Computed values

compound; space group; case; theory; remark; formation energy E_f [eV]
rhombohedral GeSe; R3m, rhombohedral; Se_Ge^{0} center, 32-atom cell, Se-rich; PET-OMAD-S (machine-learned potential); -; 0.7
rhombohedral Al2 As1 P1; R3m, rhombohedral; V_P^{0} center, 52-atom cell, from the pure elements; PET-OMat-S (machine-learned potential); -; 3.9
tetragonal Ge1 Pt1 Ti1; I-4m2, tetragonal; Ge_i^{0} center, under +0.8% of biaxial strain in the (001) plane (on the ordered crystal's own axes), 24-atom cell, from the pure elements; PBEsol; -; 2.0
trigonal Ga2 In1 Sb3; P3m1, trigonal; V_Sb^{0} center (next to 1 Ga and 3 In), 24-atom cell, from the pure elements; PBE; -; 1.9
tetragonal Ni2 Sc1 Si2; I4/mmm, tetragonal; Si_Ni^{0} center, 25-atom cell, from the pure elements; LDA; doubtful: it includes the strain energy of another functional's geometry; 0.9
tetragonal Al4 Co1 Cu1; P4/mmm, tetragonal; Co_Al^{0} center, 24-atom cell, from the pure elements; PBE; -; 0.2
rhombohedral Cd1 Pb1 S1 Se1; R3m, rhombohedral; S_Pb^{0} center, 28-atom cell, from the pure elements; AM05; -; 2.3
NaYS2; R-3m; neutral S interstitial, 28-atom cell, from the pure elements; r2SCAN; -; 1.7
NbSSe; Pm; neutral H interstitial, 36-atom cell, from the pure elements; PBE+D3(BJ); doubtful: it relaxed to a cell whose proportions differ from the given one's by over 8%; -0.6
monoclinic Nb1 Si8 Ta1 Ti2; Cm, monoclinic; V_Si^{0} center (site 5 of 6), 24-atom cell, from the pure elements; PBEsol; -; 0.0
triclinic Al1 As4 Ga5 Sb2; P1, triclinic; V_As^{0} center (site 2 of 4), 24-atom cell, from the pure elements; LDA; -; 2.5
trigonal Al1 Ga2 P3; P3m1, trigonal; V_Ga^{0} center (site 1 of 2), 24-atom cell, from the pure elements; rSCAN; doubtful: it includes the strain energy of another functional's geometry; 4.7
cubic Pd1 Se2; Pa-3, cubic; V_Pd^{0} center, 24-atom cell, Pd-rich; PET-OMAD-S (machine-learned potential); -; 0.9
monoclinic C4 Mo1 Nb1 Zr2; C2/m, monoclinic; Zr_Nb^{0} center, 32-atom cell, from the pure elements; PET-OMat-S (machine-learned potential); -; -0.6
trigonal Mo1 Nb1 P3 Ta1; P3m1, trigonal; C_i^{0} center, under +1% of biaxial strain in the (0001) plane, 24-atom cell, from the pure elements; PW91; doubtful: it includes the strain energy of another functional's geometry; 3.6
ZrMoS3Te; P3m1; neutral Te-on-Mo antisite, 24-atom cell, from the pure elements; PBE+D3(BJ); -; 4.5